DFT results

Compound  Space group  Functional  Remark  Result
Li2TlAsBr6  R-3  evGW0@PBEsol  -  computed energy band gap 3.86 eV
ZrTiSe₆  #6  rVV10  -  computed energy band gap 0.00 eV
Na₄Cu₂PSb  #38  DFT (PBEsol)  -  bulk elastic modulus 31 GPa
W₃Cr  #223  DFT (PBEsol)  doubtful  near-Fermi-level density of states (DOS, window half-width ≈ 0.2 eV) 0.427 states/eV per atom